Simulation summary

Formula  Symmetry  System  Theory  ΔEf [eV/atom]
BaSrCaMgCd2Sb2As2  Cm  2 + 2 superlattice  PBEsol  -0.79